First-principles data

optB88-vdW gives PbCdPF [P4/nmm, No. 129] a C33 of 68.06 GPa, a C44 of 14.36 GPa and a Hill-averaged Poisson ratio of 0.345.
DFT (LDA) gives PbSnSSe [Pm] an average electron effective mass of 0.16 mₑ.
DFT-PBEsol gives strontium calcium titanium oxide (Sr2CaTi3O9) [P4/mmm, No. 123] (at 1.5 GPa) a lattice parameter along the a axis of 3.869 angstrom, a lattice parameter c of 11.60 angstrom, a ρ_calc of 4.808 g/cm³, a nearest-neighbor distance averaged over all atoms of 2.088 angstrom, a shortest Sr–X distance (X in the first shell) of 2.736 angstrom and a distance from Sr to its farthest first-shell neighbor of 2.758 angstrom.
SevenNet-0 (machine-learned potential) predicts that the Co-Pt-Ni compound Co3Pt2Ni3 [Pm, No. 6] has a bulk modulus B0 of 262 GPa.
DFT-PBE predicts that lithium palladium bromide (Li2PdBr4) [P4/mmm, No. 123] has a hole effective mass mh* harmonically averaged over directions of 1.791 mₑ.
DFT-PBE predicts that calcium germanide (CaGe2) [P-3m1, No. 164] has a heat of formation of -0.47 eV/atom.
DFT-PBE gives 14H-SiC (ε_biax = +3% in the (0001) plane, all other strains zero) a hole effective mass mh* harmonically averaged over directions of 0.501 mₑ and a ⟨σ∥⟩ (tension positive) of 15.37 GPa. As measured, unstrained SiC (α, hexagonal, P63mc) has a hole mass of 1 m_e.
WC predicts that ordered Na0.5Li0.5AlO2 [Pc, No. 7] (-1% (100) biaxial strain) has an average electron effective mass of 0.44 mₑ.
PET-OMat-S (machine-learned potential) gives lanthanum indium boride (La3InB) [Pm-3m, No. 221] (lattice parameters set to La3InC values) a longitudinal sound speed in the polycrystalline material of 3.541 km/s, a transverse wave speed cT in a polycrystalline solid of 1.775 km/s and a θD from the mean sound velocity of 193.4 K.
DFT-PBE gives scandium gallium nitride (Sc5Ga2N7) [R-3m, No. 166] (+0.5% (0001) biaxial strain) an out-of-plane strain normal to (0001) of -0.218 %.
DFT (r2SCAN) gives AlB2-type NbB2 [P6/mmm] (remark: without LO-TO splitting) a highest optical phonon frequency at Γ of 800 cm-1.
LAK gives W3Ge2Si4 [Cm] (remark: doubtful: it includes the strain energy of another functional's geometry) a heat of formation of -0.04 eV/atom.